Simulation summary

Within HSE06 hybrid DFT, Br on O's site in alpha-Al2O3 (space group R-3c) (net spin 0 μB at charge +5 and 1 μB at charge +4) (remark: it has rearranged away from the named sites; one charge is never the lowest (negative U); an unsure charge correction; such values missed their lab check) is found to have a relaxation energy in charge state +5, from the equilibrium geometry of charge state +4 of 2.16 eV, a HR factor, q = +5, starting at the q = +4 geometry of 41, an accepting-mode phonon energy ħΩ for charge state +5, along the +5/+4 configuration coordinate of 47 meV, a relaxation energy in charge state +4, from the equilibrium geometry of charge state +5 of 2.22 eV, a HR factor, q = +4, starting at the q = +5 geometry of 56 and an accepting-mode phonon energy ħΩ for charge state +4, along the +5/+4 configuration coordinate of 35 meV. Within HSE06 hybrid DFT, a niobium-for-silicon substitution in zincblende SiGe (an ordered alloy, net spin 1 μB at charge 0 and 2 μB at charge -1) (remark: such values missed their lab check) is found to have a relaxation energy in charge state 0, from the equilibrium geometry of charge state -1 of 0.03 eV, a HR factor, q = 0, starting at the q = -1 geometry of 1.7, an accepting-mode phonon energy ħΩ for charge state 0, along the 0/-1 configuration coordinate of 19 meV, a relaxation energy in charge state -1, from the equilibrium geometry of charge state 0 of 0.03 eV, a HR factor, q = -1, starting at the q = 0 geometry of 1.7 and an accepting-mode phonon energy ħΩ for charge state -1, along the 0/-1 configuration coordinate of 19 meV. Within DD-r2SCAN, the hafnium vacancy in zircon-type hafnium silicate (net spin 0 μB at charge 0 and 1 μB at charge -1) (remark: a lower electronic state was found; one charge is never the lowest (negative U); such values missed their lab check) is found to have a relaxation energy in charge state 0, from the equilibrium geometry of charge state -1 of 3.24 eV and a relaxation energy in charge state -1, from the equilibrium geometry of charge state 0 of 5.14 eV. Within DD-r2SCAN, N on Ga's site in wurtzite GaN (space group P63mc) (net spin 0 μB at charge +2 and 1 μB at charge +1, in a metastable form at charge +1) (remark: a lower electronic state was found; such values missed their lab check) is found to have a relaxation energy in charge state +2, from the equilibrium geometry of charge state +1 of 0.84 eV, a HR factor, q = +2, starting at the q = +1 geometry of 27, an accepting-mode phonon energy ħΩ for charge state +2, along the +2/+1 configuration coordinate of 27 meV, a relaxation energy in charge state +1, from the equilibrium geometry of charge state +2 of 0.94 eV, a HR factor, q = +1, starting at the q = +2 geometry of 34 and an accepting-mode phonon energy ħΩ for charge state +1, along the +2/+1 configuration coordinate of 24 meV.